Formula & Space group & System & Theory & Remark & Surface energy [J/m2] \\
\hline
Ga$_3$InAg$_3$(0001) slab & P6$_3$/mmc & 9.5 Å slab & PET-OMat-S (machine-learned potential) & - & 0.42 \\
MgMnCu2S4 & I-42m & (100) surface, 10.6 Å film & PET-OMat-S (machine-learned potential) & - & 0.62 \\
CuRh$_5$Fe$_4$(1 0 1) slab & P4/mmm & 5.8 Å slab & r²SCAN+rVV10 & doubtful: it includes the strain energy of another functional's geometry & 2.80 \\
PrKO$_2$(11-20) slab & R-3m & 3.6 Å slab & MACE-MPA-0 (machine-learned potential) & - & 0.72 \\
CdPb$_4$Te$_5$(1 0 0) slab & C2/m & 11.6 Å slab & r²SCAN+SOC & doubtful: it includes the strain energy of another functional's geometry & 0.32 \\
In$_6$Au$_7$Sb$_2$(10-10) slab & P-3m1 & 7.9 Å slab & PET-OMAD-S (machine-learned potential) & - & 0.63 \\
SnPbS$_2$(0 1 0) slab & C2/m & 10.3 Å slab & DFT (PBEsol) & - & 0.46 \\
ordered CdS$_{0.4}$Se$_{0.4}$Te$_{0.2}$(0 1 0) slab & Cm & 6.4 Å slab & PET-OMAD-S (machine-learned potential) & - & 0.36 \\
AgSbSe$_3$(1 0 0) slab & C2/m & 20.4 Å slab & HSE12s & doubtful: it includes the strain energy of another functional's geometry & 0.30 \\
RbAlO2 & I-42d & (110) surface, 7.9 Å film & SevenNet-l3i5 (machine-learned potential) & - & 1.08 \\
Ga$_2$CuSc$_2$(1 0 0) slab & P4/mbm & 9.7 Å slab & DFT (r2SCAN) & - & 1.62 \\
ordered BaAgAs$_{0.5}$Sb$_{0.5}$(11-20) slab & P-6m2 & 7.0 Å slab & DFT (PBEsol) & - & 0.80 \\
RbFrO$_4$(0 1 0) slab & C2/m & 4.3 Å slab & HSEsol & doubtful: it includes the strain energy of another functional's geometry & 0.18 \\
SrPtAl2 & R-3m & (10-10) surface, 9.9 Å film & DFT (r2SCAN) & - & 1.24 \\
AlCd$_2$AgS$_4$(1 0 0) slab & I-42m & 5.7 Å slab & DFT (r2SCAN) & - & 0.71 \\
ordered Cd$_{0.75}$Zn$_{0.25}$S(11-20) slab & R3m & 8.1 Å slab & DFT (r2SCAN) & - & 0.42 \\
Rb2NiH4 & I4/mmm & (100) surface, 11.7 Å film & PET-OMat-S (machine-learned potential) & - & 0.20 \\
TaW2Mo & Immm & (010) surface, 4.5 Å film & DFT (LDA) & doubtful: it includes the strain energy of another functional's geometry & 3.52 \\
Hf$_5$CN$_4$(1 1 0) slab & I4/mmm & 9.0 Å slab & PET-OMAD-S (machine-learned potential) & - & 1.49 \\
Ag$_5$F$_4$Br(1 0 0) slab & I4/m & 11.7 Å slab & HSEsol & doubtful: it includes the strain energy of another functional's geometry & 0.31 \\
AuTa$_4$C$_2$As(11-20) slab & P-6m2 & 6.5 Å slab & PET-OMat-S (machine-learned potential) & - & 2.20 \\
MgLa2Zn & Fm-3m & (110) surface, 10.7 Å film & r²SCAN+D3(BJ)-ATM & - & 0.92 \\
Ag$_2$Zr(1 0 0) slab & I4/mmm & 5.3 Å slab & MEAM (force field) & - & 1.63 \\
InB$_2$P$_2$As(11-20) slab & P3m1 & 3.5 Å slab & SCAN+rVV10 & doubtful: it includes the strain energy of another functional's geometry & 0.49 \\
HgBi2 & P-3m1 & (10-10) surface, 15.6 Å film & DFT (r2SCAN) & - & 0.49 \\
ZnCo$_2$Ge(1 1 0) slab & P4/mmm & 10.0 Å slab & r²SCAN+rVV10 & - & 1.71 \\
InAg$_2$Zr(1 1 0) slab & P4mm & 4.5 Å slab & DFT (PBEsol) & - & 1.20 \\
Mo$_3$Nb$_2$Ta(0 1 0) slab & Cmmm & 6.9 Å slab & DFT (PBEsol) & - & 2.86 \\
Ag$_5$ZrSc$_4$(1 1 0) slab & P4/mmm & 7.1 Å slab & r²SCAN+D3(BJ)-ATM & - & 1.45 \\
Pd$_3$RuSc$_4$(1 1 0) slab & P4/mmm & 6.8 Å slab & hybrid DFT (HSE06) & doubtful: it includes the strain energy of another functional's geometry & 1.55 \\
GaIn$_5$P$_6$(1 0 0) slab & C2 & 6.2 Å slab & MS0 & doubtful: it includes the strain energy of another functional's geometry & 0.76 \\
K2NiF4-type strontium orthotitanate(0 0 1) slab & - & 18.8 Å slab & DFT (PBEsol) & - & 0.71 \\